The (100) surface of AlTi4Se8 (space group F-43m) was studied in DFT-r2SCAN, where its workfunction equals 4.98 eV. Within DFT-r2SCAN, the (100) surface of Zr6Sn2O (space group P4/mnc) is found to have a workfunction of 3.33 eV. The (120) surface of Zr5Te4 (space group I4/m) was studied in DFT-r2SCAN, where its workfunction equals 3.53 eV. The (01$\bar{1}$2) face of C1 Ni3 (space group R$\bar{3}$c) (non-spin-polarized) was studied in DFT-r2SCAN, where its workfunction equals 4.64 eV. Within DFT-PBEsol, the (110) surface of Ca3Pd2Ga2 (space group Pbcm) is found to have a workfunction of 3.19 eV. The (01$\bar{1}$5) face of In1 O2 Sn1 (space group R$\bar{3}$m) was studied in DFT-r2SCAN, where its workfunction equals 4.24 eV. The (301) surface of Cu8Al (space group I4/mmm) was studied in DFT-r2SCAN, where its workfunction equals 4.86 eV. Within DFT-r2SCAN, the (10$\bar{1}$1) face of B1 Ho1 Pt4 (space group P6/mmm) is found to have a workfunction of 4.54 eV. The (11$\bar{2}$3) face of S1 Sb4 Se2 (space group R$\bar{3}$m) was studied in r2SCAN+D4, where its workfunction equals 4.22 eV. Within DFT-r2SCAN, the (2$\bar{1}$$\bar{1}$2) face of Fe2 Ni7 (space group P$\bar{3}$1m) is found to have a workfunction of 4.62 eV. Within DFT-r2SCAN, the (101) face of Ho1 Pt1 (space group Cmcm) is found to have a workfunction of 3.44 eV. The (10-11) surface of Ti5Sn3 (space group P63/mcm) was studied in r2SCAN+rVV10, where its workfunction equals 4.01 eV.